Simulation summary

Crystal  Space group  Functional  Absorption of a small sphere in water (400 to 700 nm) [μm²/μm³]  Absorption of a small sphere in water (700 to 1350 nm) [μm²/μm³]
Ag$_{2}$TeO$_{4}$  #12  DFT-r2SCAN  5.6  2.4
Au$_{2}$Cu$_{3}$Pt$_{2}$  #12  DFT-r2SCAN  19  4.1
Zr6NiSe2  P-62m  DFT-r2SCAN  14  4.0
Cu$_{4}$ZrYSi$_{4}$  #123  DFT-r2SCAN  15  4.6
SnGa$_{3}$Mg$_{3}$  #176  DFT-r2SCAN  5.1  1.6
La3Ir3Sb4  I-43d  DFT-r2SCAN  14  8.1
Al$_{2}$Cu$_{4}$TiSc  #141  DFT-r2SCAN  17  6.2
BiBa$_{2}$Sb$_{2}$  #127  r²SCAN+rVV10  16  5.6
Mg$_{2}$YSr  #123  DFT-r2SCAN  26  8.2
Cr3Mn5  Cmmm  DFT-r2SCAN  13  12
SnInPd$_{2}$Ba  #129  DFT-r2SCAN  35  4.0
BaRhPt2Ga4  R-3m  DFT-r2SCAN  22  5.6
Ga$_{6}$AgSr  #123  DFT-r2SCAN  12  4.3
CuTi$_{4}$C$_{3}$  #194  DFT-r2SCAN  14  5.4
Fe7PtN2  Fm-3m  DFT-r2SCAN  14  5.3
GaYTe$_{2}$  #166  r²SCAN+rVV10  3.8  0.11
AuHf$_{2}$B$_{2}$  #65  DFT-r2SCAN  18  8.2
GaMgTm  #189  DFT-r2SCAN  14  3.2
MoTa$_{7}$  #47  DFT-r2SCAN  16  4.7
Pd2AgZn9  P4/mmm  DFT-r2SCAN  18  2.6
Sr3YAg4  P4/mmm  DFT-r2SCAN  33  13
Ca2TiRh4As3  P-4m2  DFT-r2SCAN  15  6.1
TlCa$_{2}$N  #63  DFT-r2SCAN  26  4.3
CuCo$_{2}$Ge  #139  DFT-r2SCAN  17  5.0